Crystal & Case & Functional & Remark & Result \\
\hline
isolated slab with 7 metal-atom layers built from bulk ferroelectric Pca21 ZrO$_{2}$ in the (110) orientation & bulk P ∥ c, clean slab & r²SCAN+rVV10 & this method missed its lab check & relaxation of the metal-layer spacing d_1,2 compared with the bulk crystal (first layer on the side with the higher vacuum energy level) -10.9 %; relaxation of the metal-layer spacing d_2,3 compared with the bulk crystal (first layer on the side with the higher vacuum energy level) 5.6 %; relaxation of the metal-layer spacing d_3,4 compared with the bulk crystal (first layer on the side with the higher vacuum energy level) -0.5 %; relaxation of the metal-layer spacing d_4,5 compared with the bulk crystal (first layer on the side with the higher vacuum energy level) -2.9 %; relaxation of the metal-layer spacing d_5,6 compared with the bulk crystal (first layer on the side with the higher vacuum energy level) 7.0 %; relaxation of the metal-layer spacing d_6,7 compared with the bulk crystal (first layer on the side with the higher vacuum energy level) -16.6 % \\
Pbcn HfO$_{2}$ (100) slab in vacuum (6 cation layers) & Miller indices referred to a 4.9 × 5.7 × 5.2 Å cell, under -3% biaxial strain, clean surfaces & r²SCAN+rVV10 & this method missed its lab check; the film left that phase as it relaxed, and what it became depends on the search & Δd_1,2/d$_{bulk}$ (cation layers counted from the surface, average of both surfaces) -12.4 %; Δd_2,3/d$_{bulk}$ (cation layers counted from the surface, average of both surfaces) 9.6 %; Δd_3,4/d$_{bulk}$ (cation layers counted from the surface, average of both surfaces) -10.8 % \\
freestanding (101)-oriented tetragonal Hf$_{0.5}$Zr$_{0.5}$O$_{2}$ (P42/nmc) thin film with a thickness of 3 cation layers & 3.6 × 3.6 × 5.2 Å cell setting, Hf/Zr ordered in alternate layers, 4 O removed per 45 Å² of each surface and 2 F added per atom removed & r²SCAN+rVV10 & not checked against measurements; the film left that phase as it relaxed, and what it became depends on the search; the phase may yet survive in DFT & relaxation of the metal-layer spacing d_1,2 compared with the bulk crystal (first layer on the side with the higher vacuum energy level) 5.1 %; relaxation of the metal-layer spacing d_2,3 compared with the bulk crystal (first layer on the side with the higher vacuum energy level) 6.4 % \\